First-principles data

SiO2 (amorphous, dried, strained and exposed Si, free OH: 1.4/nm²), surface O atom (bonded to Si, and to Zr of the adsorbate; 0.4 Å below the adsorbate-free surface's top heavy atom) beside reacted Zr(NEtMe)4 (split into C9H24N3Zr (on O and Si) and C3H8N (on Si)), coverage 0.69 × 10¹⁴ cm⁻² by r2SCAN ΔSCF on r2SCAN+rVV10 geometries (remark: its lab check passed, but had no case like this; one small patch, and a learned potential made the glass; the surface is metastable, as it has a lower form; other products may be lower) → core-level O 1s binding energy (from the vacuum level of the adsorbate-free surface, calibrated to one measured line) 535.34 eV, core-level O 1s binding-energy shift (relative to the substrate's own line) -2.83 eV, initial-state part of the O 1s shift (relative to the substrate's own line) -1.92 eV, final-state (screening) part of the O 1s shift (relative to the substrate's own line) -0.91 eV
InGaZnO4 (amorphous, low density, 4.75 g/cm³), O atom (bonded to 2 In, 1 Ga and 1 Zn; to 1 In, 1 Ga and 1 Zn without the defect; 3.41 Å from the defect) at interstitial H (charge +1; as a hydroxyl; nearest metals Zn at 2.6 Å, In at 2.6 Å, In at 2.7 Å, Ga at 3.3 Å and Ga at 3.6 Å) by LAK on r2SCAN geometries (remark: such values missed their lab check; a learned potential made the glass; includes a lasting rearrangement of the glass) → quadrupole coupling C_Q of ¹⁷O 3.08 MHz
free pair of neutral beryllium and molybdenum atoms, lowest electronic state found, head-on collision, vs. center-of-mass energy by scalar-relativistic Hartree-Fock (remark: not checked against measurements) → distance of closest approach (at 1 eV) 2.041 Å, distance of closest approach (at 3 eV) 1.773 Å, distance of closest approach (at 10 eV) 1.359 Å, distance of closest approach (at 30 eV) 1.038 Å, distance of closest approach (at 100 eV) 0.771 Å, distance of closest approach (at 300 eV) 0.547 Å
iron-doped HfO2, monoclinic P21/c polymorph, 18.8% cation-site substitution, 4.69% of O sites vacant as compensation, fully relaxed, single Hf26Fe6O61 SQS by DFT-PBEsol (remark: the gap is narrow, which makes responses unsure; an electronic state is unsure) → mean static permittivity (at fixed strain) 19.4, lowest principal static permittivity (at fixed strain) 16.6, middle principal static permittivity (at fixed strain) 20.4, highest principal static permittivity (at fixed strain) 21.1
amorphous mixed oxide of indium, gallium and zinc in the atomic proportions 1:3:2, O vacancy holding one H (charge 0; as H on metal; the missing O was bonded to 2 Ga and 1 Zn; nearest metals Ga at 1.8 Å, Ga at 1.9 Å, Zn at 2.6 Å, Ga at 3.5 Å and Zn at 3.6 Å) by DFT-HSE06 (remark: not checked against measurements; a learned potential made the glass) → energy relative to the mean of the two neighbouring charge states (positive if this form is never stable) 0.91 eV
hydroxylated m-HfO2(001) surface at a bridging OH coverage of 7.6 nm⁻², band of the symmetric Si-C stretch of CH3 bonded to Si (one mode per cell) at the reacting site after the step O-H* + SiMe3(NMe2) → O-SiMe3* + HNMe2, lateral cell size 1.1 nm² by DFT-PBEsol (remark: not checked against measurements; the product may have lower forms; rough, from few k-points) → infrared intensity (per cell, summed over both in-plane directions) 1.0 km/mol
fluorinated alpha-Al2O3(0001), 15.3 F/nm², reaction Al* + 3 F* + 2 CH3CN(g) → Al vacancy + AlF3(CH3CN)2(g) at a top Al atom (originally bonded to 3 O and 3 F), lateral cell area of 1.37 nm² by r2SCAN+rVV10 (remark: not checked against measurements) → overall reaction energy per atom removed 2.89 eV
adsorbed CH3OH on Al/Rh-terminated RhAl(110) by rev-vdW-DF2 → shortest bond from adsorbate O to surface Al 2.03 Å, C-H bond length within the adsorbate 1.10 Å, C-O bond length within the adsorbate 1.46 Å, O-H bond length within the adsorbate 0.98 Å